Calculated properties

At the PBEsol+DMFT level, tetragonal CoPtCu$_{2}$ (I4/mmm, No. 139) shows a largest long-lived d-shell local moment in the paramagnetic state of 1.659 μ_B and a maximum equal-time d-shell moment of 1.876 μ_B. At the PBEsol+DMFT level, the neutral V$_{\mathrm{Co}}$ defect (next to 12 Co) in tetragonal IrCo$_{4}$ (I4/mmm, No. 139) (25-atom simulation cell) shows a largest long-lived d-shell local moment in the paramagnetic state of 0.951 μ_B and a maximum equal-time d-shell moment of 1.677 μ_B. At the PBEsol+DMFT level, the Al$_{\mathrm{Fe}}$ defect in rhombohedral MgFeC$_{2}$O$_{6}$ (R-3, No. 148) (on 1 of 4 sublattice sites) shows a largest long-lived d-shell local moment in the paramagnetic state of 3.874 μ_B and a maximum equal-time d-shell moment of 3.892 μ_B. According to PBEsol+DMFT, N substituting for C in Ti4In2CO (P-3m1) (1 in 4) has a largest long-lived d-shell local moment in the paramagnetic state of 0.252 μ_B and a maximum equal-time d-shell moment of 1.632 μ_B. According to PBEsol+DMFT, åkermanite-type Ba$_{2}$CoGe$_{2}$O$_{7}$ has a largest long-lived d-shell local moment in the paramagnetic state of 2.876 μ_B and a maximum equal-time d-shell moment of 2.898 μ_B. At the PBEsol+DMFT level, hexagonal TiCoSi (P-62m, No. 189) shows a largest long-lived d-shell local moment in the paramagnetic state of 0.163 μ_B, a maximum equal-time d-shell moment of 1.607 μ_B and a quasiparticle mass enhancement of 1.287. According to PBEsol+DMFT, the neutral Ni$_{\mathrm{Ru}}$ defect in trigonal Ba$_{3}$Ru$_{2}$NiO$_{9}$ (P-3m1, No. 164) (30-atom simulation cell) (remark: not the ground state) has a largest long-lived d-shell local moment in the paramagnetic state of 2.081 μ_B and a maximum equal-time d-shell moment of 2.471 μ_B. According to PBEsol+DMFT, the (100) surface plane of tetragonal BaFe$_{2}$Si$_{2}$ (I4/mmm, No. 139) (8.1 Å thick layer) has a largest long-lived d-shell local moment in the paramagnetic state of 1.560 μ_B and a maximum equal-time d-shell moment of 2.129 μ_B. At the PBEsol+DMFT level, Nb substituting for Si in CuSiO3 (Pmma) (25% Nb) (remark: not the ground state) shows a largest long-lived d-shell local moment in the paramagnetic state of 0.693 μ_B and a maximum equal-time d-shell moment of 0.867 μ_B. According to PBEsol+DMFT, the (100) surface plane of orthorhombic manganese aluminum (Pmma, No. 51) (14.9 Å thick layer) has a largest long-lived d-shell local moment in the paramagnetic state of 2.849 μ_B and a maximum equal-time d-shell moment of 3.170 μ_B. At the PBEsol+DMFT level, post-perovskite NaCoF$_{3}$ shows a largest long-lived d-shell local moment in the paramagnetic state of 2.928 μ_B and a maximum equal-time d-shell moment of 2.940 μ_B. At the PBEsol+DMFT level, cubic NbSeI (F-43m, No. 216) shows a largest long-lived d-shell local moment in the paramagnetic state of 0.370 μ_B, a maximum equal-time d-shell moment of 1.712 μ_B and a quasiparticle mass enhancement of 1.278. According to PBEsol+DMFT, the Ta$_{\mathrm{Nb}}$ defect (3-fold site) in trigonal Nb$_{2}$CuCS$_{2}$ (P3m1, No. 156) (on 1 of 8 sublattice sites) has a largest long-lived d-shell local moment in the paramagnetic state of 0.107 μ_B and a maximum equal-time d-shell moment of 1.675 μ_B. According to PBEsol+DMFT, Fe13Ge3 (Pm-3m) has a largest long-lived d-shell local moment in the paramagnetic state of 2.313 μ_B and a maximum equal-time d-shell moment of 2.575 μ_B. According to PBEsol+DMFT, tetragonal TiRu$_{2}$NiSi$_{2}$ (P4mm, No. 99) has a largest long-lived d-shell local moment in the paramagnetic state of 0.147 μ_B, a maximum equal-time d-shell moment of 1.581 μ_B and a quasiparticle mass enhancement of 1.187. At the PBEsol+DMFT level, Ge substituting for Si (4-fold site) in NdRhSi3 (I4mm) (16.7% Ge) shows a largest long-lived d-shell local moment in the paramagnetic state of 0.025 μ_B and a maximum equal-time d-shell moment of 1.141 μ_B.